Simulation summary

tetragonal Ta₅HgBi₂(001) surface [P4/mmm, no. 123] was studied in DFT-r2SCAN, where its vacuum work function equals 4.32 eV.
Within DFT-r2SCAN, the (100) surface of Ta4PtZn2 [Cmmm] is found to have a vacuum work function of 4.74 eV.
hexagonal Mn₂Ni₃Si(112̄2) surface [P6₃/mmc, no. 194] was studied in DFT-r2SCAN, where its vacuum work function equals 4.42 eV.
hexagonal Sc₂WRe₃(101̄0) surface [P6₃/mmc, no. 194] was studied in DFT-r2SCAN, where its vacuum work function equals 3.66 eV.